Task: estimate the AMSET without the carriers' screening of phonons (r2SCAN's bands fitted to HSE06's, with spin-orbit coupling) result for Co₃IrGe₃Sb₆Te₃ in #148 (temperature: 300, bands: hse06, carriers: electrons, doping: 19).
Answer: mobility of electrons at 300 K by AMSET 240 cm²/(V s), mobility of electrons at 300 K by AMSET along the second-best axis 260 cm²/(V s), share of polar phonons in the pure crystal's scattering of electrons at 300 K 96 %, rate at which polar phonons scatter electrons in the pure crystal at 300 K 11.8 per ps, mobility with 10¹⁹ electrons per cm³ at 300 K by AMSET 155 cm²/(V s) and conductivity with 10¹⁹ electrons per cm³ at 300 K by AMSET 249 S/cm

Task: estimate the AMSET without the carriers' screening of phonons (r2SCAN's bands fitted to HSE06's, with spin-orbit coupling) result for Cd2Sn2SbP3 in C2.
Answer: mobility of electrons at 300 K by AMSET 3947 cm²/(V s), peak power factor with electrons at 300 K by AMSET 8.4 μW/(cm K²), Seebeck coefficient with 10¹⁹ electrons per cm³ at 300 K by AMSET -61 μV/K, peak figure of merit with electrons at 300 K for an assumed lattice 0.21, mobility of electrons at 300 K by AMSET along the second-best axis 4002 cm²/(V s) and rate at which polar phonons scatter electrons in the pure crystal at 300 K 5.2 per ps

Task: estimate the AMSET (r2SCAN's bands fitted to HSE06's, without spin-orbit coupling) result for FeOCl-type TiNBr (temperature: 300, bands: hse06, carriers: electrons, doping: 19).
Answer: mobility of electrons at 300 K by AMSET 154 cm²/(V s), mobility of electrons at 300 K by AMSET along the second-best axis 189 cm²/(V s), share of polar phonons in the pure crystal's scattering of electrons at 300 K 93 %, rate at which polar phonons scatter electrons in the pure crystal at 300 K 22.5 per ps, mobility with 10¹⁹ electrons per cm³ at 300 K by AMSET 111 cm²/(V s) and conductivity with 10¹⁹ electrons per cm³ at 300 K by AMSET 177 S/cm

Q: What does AMSET (r2SCAN's bands fitted to HSE06's, with spin-orbit coupling) give for Ga₄Ge₃SiO₈N₄ in #3 (temperature: 300, bands: hse06, carriers: electrons, doping: 19)?
A: The mobility of electrons at 300 K by AMSET is 410 cm²/(V s), the mobility of electrons at 300 K by AMSET along the second-best axis is 428 cm²/(V s), the share of polar phonons in the pure crystal's scattering of electrons at 300 K is 91 %, the rate at which polar phonons scatter electrons in the pure crystal at 300 K is 13.5 per ps, the mobility with 10¹⁹ electrons per cm³ at 300 K by AMSET is 178 cm²/(V s) and the conductivity with 10¹⁹ electrons per cm³ at 300 K by AMSET is 286 S/cm.